DFT (PBEsol) predicts that Ni1 Pt1 Ru1 Ti1 (P4mm, #99) has a formation energy of -0.30 eV/atom.